Q: What does r²SCAN give for LaLuIr4P4 (P4mm)?
A: The shear modulus is 75 GPa and the Young's modulus is 200 GPa.

Task: estimate the r²SCAN result for Au4In3Sn5 (P-4m2).
Answer: shear modulus 13 GPa and Young's modulus 37 GPa

Q: What does r²SCAN give for ZrPd4Cd3 (Im-3m)?
A: The shear modulus is 27 GPa and the Young's modulus is 77 GPa.

Q: What does PBE give for Ta7Nb3Ir3Pt7 (Pmm2)?
A: The shear modulus is 64.3 GPa and the Young's modulus is 177 GPa.